{"formula": "orthorhombic ZrSn3O8", "sg": "P2_12_12, orthorhombic", "xc": "DFT-PBEsol", "B0 [GPa]": 178}
{"formula": "monoclinic CsSn2Ge3", "sg": "C2/m, monoclinic", "xc": "DFT (r2SCAN)", "B0 [GPa]": 39}
{"formula": "hexagonal Sr2BeSiH2", "sg": "P6_3/mmc, hexagonal", "xc": "r²SCAN+rVV10", "B0 [GPa]": 49}
{"formula": "tetragonal Sr4As2S", "sg": "I-42d, tetragonal", "xc": "r²SCAN+rVV10", "B0 [GPa]": 41}